Compound  Symmetry  Method  Result
Rb3Ag2HAs4O14  P-1  r2SCAN  electron mass (along a) 0.95 m_e
LaYTe3  Pnma  r²SCAN+rVV10  electron mass (along b) 0.33 m_e; electron mass (along c) 0.39 m_e; electron mass (along a) 0.46 m_e
C18H13BF2N2O3  P-1  r²SCAN+rVV10  electron mass (at 5° from [111]) 11 m_e; electron mass (at 13° from [11−1]) 20 m_e
C22H28Ag2N4O10S2  P-1  r²SCAN+rVV10  electron mass (at 4° from [10−1]) 0.75 m_e; electron mass (at 12° from [101]) 5.4 m_e; electron mass (at 2° from the normal to the ac plane) 22 m_e
K2BO3  P63/mmc  r2SCAN  electron mass (in the ab plane) 5.8 m_e; electron mass (along c) 22 m_e
Ba2MnNbO6  I4/mmm  r²SCAN+U  electron mass (in the ab plane) 0.35 m_e
NaMgH3  Pnma  r2SCAN  electron mass (along a) 0.44 m_e; electron mass (along b) 0.54 m_e; electron mass (along c) 0.55 m_e
LiBaPuSe3  Cmcm  r²SCAN+rVV10  electron mass (along c) 5.8 m_e; electron mass (along b) 28 m_e; electron mass (along a) 29 m_e
BaCoF5  P212121  r²SCAN+U  electron mass (along b) 32 m_e
LiTbSe2  R-3m  r2SCAN  electron mass (in the ab plane) 0.41 m_e; electron mass (along c) 0.53 m_e
RbAuPSeS2  C2/m  r²SCAN+rVV10  electron mass (along b) 0.23 m_e; electron mass (at 5° from c) 0.39 m_e; electron mass (at 5° from the normal to the bc plane) 1.4 m_e
BaSrTeSe  R3m  r²SCAN+rVV10  electron mass (in the ab plane) 0.39 m_e; electron mass (along c) 0.40 m_e